Calculated properties

the study of adsorption in HSE06+D4 (starting from r2SCAN's structures) run on Ti2IrGa3 (P63/mmc), (11-20) surface finished: adsorption energy of Cl by HSE06+D4 = -2.503 eV
the study of adsorption in HSE06+D4 (starting from r2SCAN's structures) run on Al₃ZnCu₆ (#11), (0 1 0) slab finished: adsorption energy of Cl by HSE06+D4 = -1.203 eV
the study of adsorption in HSE06+D4 (starting from r2SCAN's structures) run on Ni₅B₃ (#140), (1 0 2) slab finished: adsorption energy of Cl by HSE06+D4 = -1.58 eV
the study of adsorption in HSE06+D4 (starting from r2SCAN's structures) run on GaMg₂ (#190), (10-10) slab finished: adsorption energy of Cl by HSE06+D4 = -2.309 eV